Calculated properties

Calculations on triclinic Au2Fe2CuF14 (P-1) with r2SCAN+rVV10 yield a shear modulus of 16 GPa and a Young's modulus of 39 GPa.

With r2SCANh, we obtain for orthorhombic InMg2SbN4 (Pmn2_1) a computed least direct gap of 2.22 eV, a density of 5.13 g/cm³ and an energy above competing phases of 17 meV/atom.

With r2SCAN, we obtain for tetragonal TaMnO4 (I4_1md) a largest atomic moment of 3.32 μB, a magnetisation of 0.70 T and a lead of parallel spins over the best other order of 10.9 meV per magnetic atom.

Calculations on orthorhombic BiIn2Na (Pmma) with r2SCAN+rVV10 yield a shear modulus of 8.4 GPa and a Young's modulus of 23.5 GPa.

With r2SCAN, we obtain for monoclinic Mn4Ti5 (C2/m) a largest atomic moment of 3.01 μB, a magnetisation of 0.00 T and a size of the spin polarisation at Fermi level of 0.00 %.

Calculations on NiAuS2 (R-3m) (double counting: fixed, bands: pbesol, kelvin: 600) with PBEsol+DMFT at 600 K with a fixed double counting yield a magnetic ions' share of the states at the poorer edge of the gap by DMFT, taken as 0 if there is no gap or a wide band sets it of 0.00 %.

Calculations on tetragonal MnCa2BaPHF4 (102) (P4/nmm) with r2SCAN yield a surface energy of 0.7 J/m².

With r2SCAN, we obtain for rhombohedral FeGe2As (R3m) a bulk modulus of 66 GPa.